Zn$_{2}$SeTe [#156]; GW (G0W0@PBEsol); calculated band-gap energy: 1.29 eV [measured: ZnSe0.5Te0.5 (alloy, F-43m): band gap = 2.12 eV]